Computed values

PBEsol predicts that Cu6InGe in #123 has a formation energy of 0.01 eV/atom.
PBEsol predicts that La2Ni3MnGa4 in #115 has a formation energy of -0.47 eV/atom.
HSE06 predicts that Ti3Ta2AlC2 in #156 (remark: doubtful: it includes the strain energy of another functional's geometry) has a formation energy of -0.62 eV/atom.
LDA gives V4Mo3Ru in #123 a formation energy of -0.18 eV/atom.
vdW-DF-cx predicts that ordered Mg0.25Zn0.75S in #156 has a formation energy of -1.00 eV/atom.
PBEsol gives lanthanum gallium oxide (LaGaO3) in #221 a formation energy of -2.76 eV/atom.
r2SCAN+D3(BJ)-ATM gives carbon dioxide (CO2) in #136 a formation energy of -1.40 eV/atom.
AM05 predicts that Fe2Ni in #71 (remark: doubtful: it includes the strain energy of another functional's geometry) has a formation energy of 0.05 eV/atom.
rev-vdW-DF2 gives ZrTaW in #74 (remark: doubtful: it includes the strain energy of another functional's geometry) a formation energy of -0.06 eV/atom.
SevenNet-0 (machine-learned potential) predicts that Hf2ZrSiC4 in P3m1 (P3m1 order with 10% unlike pairs) has a formation energy of -0.24 eV/atom.
RPA@PBEsol predicts that Cr2InC in #160 (remark: doubtful: it includes the strain energy of another functional's geometry) has a formation energy of 0.00 eV/atom.
r2SCAN+rVV10 predicts that Mn4C in #221 has a formation energy of 0.03 eV/atom.